Calculated properties

Compound, Space group, Case, Theory, Work function [eV]
orthorhombic Y₃Pd, Pnma, "(100) facet, 7.0 Å film", r2SCAN, 3.0